We ran LDA on rescaled PBEsol geometries on the step along [1-12] on the (110) surface of Rh (Fm-3m) (unreconstructed, one layer high) (remark: the same calculation in r2SCAN+rVV10 missed its lab check; not converged with the slab's thickness or the k-mesh) and found that its E_step per unit length (extrapolated to L → ∞ from terrace widths L = 4.4–13.1 Å) is 63.7 meV/Å.